Calculations on a free-standing 2D crystal of CdI2-type calcium iodide [P-3m1, trigonal] (1 layer) with DFT (LDA) yield an electron affinity (EA) of 3.2 eV.

With DFT-HSE06, we obtain for a sheet of Hf2S3Se an electron affinity (EA) of 4.8 eV.